Calculated properties

Co1 Ga1 Ir1 Sc1 (F-43m) was studied in r2SCAN meta-GGA (remark: without LO-TO splitting), where its highest phonon wavenumber at q = 0 (without LO–TO splitting) equals 293 cm⁻¹. C1 N2 Nb6 (P-31m) was studied in DFT-LDA, where its E<sub>f</sub> equals -1.10 eV atom⁻¹. Hf2 Pt1 S10 Sn2 (P-3m1) was studied in rev-vdW-DF2 (remark: doubtful: it includes the strain energy of another functional's geometry), where its E<sub>f</sub> equals -1.00 eV atom⁻¹. Within revTPSS, As1 Ge1 Na1 (P6<sub>3</sub>mc) is found to have an E<sub>f</sub> of -0.32 eV atom⁻¹. Ba2 H7 Re1 (Cm) was studied in vdW-DF3-opt2, where its atomic volume equals 14.1 Å^3/atom. Hg1 Ni1 (Pm-3m) (-0.75% (001) biaxial strain) was studied in vdW-DF2, where its lowest optical phonon frequency at Γ (imaginary shown as negative) equals 124.6 cm⁻¹. Within r2SCAN meta-GGA, Cu1 In1 Mg1 S4 Zn1 (I-4) (+2.25% shear, axes [001] and [110]) is found to have a lowest optical phonon frequency at Γ (imaginary shown as negative) of 84.92 cm⁻¹, an orientationally averaged electronic relative permittivity ε<sub>r</sub>,∞ of 5.960 and a n<sub>avg</sub> (long-wavelength limit, mean over directions) of 2.441. Within DFT (PBEsol), V4InC2Sb (P-6m2) is found to have an atomic volume of 13.1 Å^3/atom. Within PET-OMat-S (machine-learned potential), NbW4MoC6 (P-6m2) is found to have an arithmetic mean of the Voigt and Reuss shear moduli of 235.1 GPa, a Hill Young's modulus E<sub>H</sub> of 576.5 GPa, an elastic stiffness coefficient c<sub>11</sub> of 637.2 GPa, an elastic stiffness coefficient c<sub>12</sub> of 192.9 GPa, an elastic stiffness coefficient c<sub>13</sub> of 165.4 GPa and an elastic stiffness coefficient c<sub>33</sub> of 855.6 GPa. Within r2SCAN+SOC, Al1 As2 In3 Sb2 (C2) is found to have an atomic volume of 30.1 Å^3/atom. Within MACE-MPA-0 (machine-learned potential), Ag1 Cd2 Fe1 (P4/mmm) (+1% (001) biaxial strain) is found to have an atomic volume of 18.0 Å^3/atom. Hf2 In2 N1 (R-3m) was studied in PET-MAD-S 1.6 (machine-learned potential) (remark: without LO-TO splitting), where its highest phonon wavenumber at q = 0 (without LO–TO splitting) equals 513 cm⁻¹. Gd3 Mg1 O1 (R-3m) was studied in HSE06 hybrid DFT, where its theoretical E<sub>gap</sub> equals 0.00 eV. Na2CdSe2 (P3m1) was studied in r2SCAN meta-GGA, where its average lattice thermal conductivity at 300 K equals 1.365 W/(m·K), its lattice thermal conductivity perpendicular to the c axis at 300 K equals 1.565 W/(m·K), its lattice thermal conductivity in the c direction at 300 K equals 0.965 W/(m·K) and its isotopically pure lattice thermal conductivity κ<sub>pure</sub> at 300 K, averaged over x, y and z equals 1.373 W/(m·K). Within rVV10, Nb8TeSe3 (I4mm) is found to have an E<sub>f</sub> of -0.42 eV atom⁻¹. Within HSE06 hybrid DFT, C1 Ge1 Si4 (Cm) is found to have a θ<sub>D</sub> from the mean sound velocity of 656.6 K.